Calculations on the first transition state in the aqueous cleavage of the Si-O bond of Si(OSiH3)2(SiH3)-OSiH3 (a cluster model of silicon's native oxide) by HF (3 further explicit waters, etchant at 1 mol/L, associative path; at this point: Si-F forms and 2 H transfers) with B3LYP-D4/C-PCM yield a Si(central)–O(leaving) bond length of 1.659 Å, a magnitude of the imaginary wavenumber of 447 cm^-1, a forming Si–F bond distance of 2.011 Å and an angle between the forming bond and the leaving-group bond of 85 °.
Calculations on an O atom (bonded to 2 Ga and 1 Zn; 3.90 Å from the defect) at interstitial H (charge -1; as a hydroxyl; nearest metals Zn at 2.4 Å, Zn at 2.5 Å, Zn at 2.6 Å, Zn at 2.8 Å and Ga at 2.8 Å) in Ga-Zn-O in the amorphous phase (Ga:Zn at. ratio 2:1) with DFT (r2SCAN) (remark: not checked against measurements; a learned potential made the glass; metals trap two of the electrons, and in HSE06 such forms are almost never as stable as charge +1; includes a lasting rearrangement of the glass; without the cell's charged background, about 0.2 eV higher per unit of positive charge; with the core hole its sign may differ) yield an O 1s BE shift (initial state only) vs. mean O BE of the defect-free film of -0.16 eV and an O 1s BE shift (initial state only, same atom, defective minus pristine) of 0.39 eV.